DFT results

With PBEsol+D3, we obtain for BaSrTe₄O₁₂ [Amm2, #38] (remark: doubtful: it includes the strain energy of another functional's geometry) a formation energy of -1.67 eV per atom.
With GGA-PBEsol, we obtain for LiY₃S₃Se₂ [P6̄2m, #189] a formation energy of -1.48 eV per atom.
With SevenNet-0 (machine-learned potential), we obtain for TiCoGe [P31m, #157] a formation energy of -0.65 eV per atom.
With GGA-PBE, we obtain for Li₂SnGeN₂O₂ [Pc, #7] (remark: doubtful: it includes the strain energy of another functional's geometry) a formation energy of -1.03 eV per atom.
With r²SCAN, we obtain for ScAlN2 [P4/mmm] (remark: doubtful: it includes the strain energy of another functional's geometry) a formation energy of -1.64 eV per atom.
With GGA-PBE, we obtain for MnVCS [P3m1, #156] (remark: doubtful: it includes the strain energy of another functional's geometry) a formation energy of -0.26 eV per atom.
Calculations on CsTlSnF₆ [P3m1, #156] with GGA-PBE yield a formation energy of -2.51 eV per atom.
With PBE+D3(BJ), we obtain for YBi₂SbS₆ [Cm, #8] a formation energy of -0.88 eV per atom.
Calculations on D022 NbAl3 [I4/mmm] with GGA-PBEsol yield a formation energy of -0.43 eV per atom.
With r2SCAN+D3(BJ)-ATM, we obtain for SnGe3 [R3m] (remark: doubtful: it includes the strain energy of another functional's geometry) a formation energy of 0.07 eV per atom.
With GGA-PBEsol, we obtain for KTlAg₆Se₄ [Cm, #8] (remark: doubtful: it includes the strain energy of another functional's geometry) a formation energy of -0.26 eV per atom.
With PET-MAD-S 1.6 (machine-learned potential), we obtain for Zr3Al [Pm-3m] a formation energy of -0.33 eV per atom.
Calculations on SnSi₂Ge₃ [I4̄m2, #119] with DFT-LDA (remark: doubtful: it includes the strain energy of another functional's geometry) yield a formation energy of 0.10 eV per atom.
Calculations on B27 TiSi with DFT-LDA (remark: doubtful: it includes the strain energy of another functional's geometry) yield a formation energy of -0.84 eV per atom. In experiments on it, the formation enthalpy is -39.2 kcal/mol (298 K).
With revPBE+D3(BJ), we obtain for Ca3SSe2 [P-6m2] (remark: doubtful: it includes the strain energy of another functional's geometry) a formation energy of -2.12 eV per atom.
Calculations on ordered Hf₀.₅Zr₀.₅ [P6̄m2, #187] with r2SCAN+rVV10 (remark: doubtful: it includes the strain energy of another functional's geometry) yield a formation energy of 0.00 eV per atom.
With SevenNet-0+D3(BJ) (machine-learned potential), we obtain for an isolated sheet of tetragonal BiOCl (1 layer thick) a formation energy of -1.39 eV per atom.
With PET-OMAD-S (machine-learned potential), we obtain for Nb4CN2 [I4/mmm] a formation energy of -1.02 eV per atom.
With MACE-MPA-0+D3(BJ) (machine-learned potential), we obtain for an isolated sheet of ordered InSe₀.₅S₀.₅ [P3m1, #156] (1 layer thick) a formation energy of -0.49 eV per atom.
With GGA-PBEsol, we obtain for SnSi3Ge2C2 [Cm] a formation energy of 0.41 eV per atom.
Calculations on Si₂CGe [P3m1, #156] with DFT-LDA (remark: doubtful: it includes the strain energy of another functional's geometry) yield a formation energy of 0.36 eV per atom.
With GGA-PBEsol, we obtain for In₄B₂AsP₅ [Cm, #8] a formation energy of -0.07 eV per atom.
With GGA-PBE, we obtain for Pd₂CdHg₃Al₂ [Pm, #6] (remark: doubtful: it includes the strain energy of another functional's geometry) a formation energy of -0.18 eV per atom.
Calculations on AuCu₂AsSe₃S [Cm, #8] with PET-OMat-S (machine-learned potential) yield a formation energy of -0.07 eV per atom.